First-principles data

According to PBEsol+SOC, FeCoPt6 [No. 225] has a density of states N(E) averaged over approximately EF ± 0.4 eV of 1.234 states/eV per atom, a maximum local spin moment of 3.161 Bohr magnetons and a maximum on-site orbital magnetic moment (absolute value) of 0.086 Bohr magnetons. According to PET-OMat-S (machine-learned potential), SrAg2SiTe3Se [No. 1] has a V/N of 30.5 Å3/atom.